Computed values

At the DFT (PBE) level, Mo₃Pt₂RuSi₃ [P3m1] shows a mean atomic volume of 17 Å3/atom.